Simulation summary

NaMgSCl [Pnma, orthorhombic] / SCAN / ΔE_f -1.79 eV per atom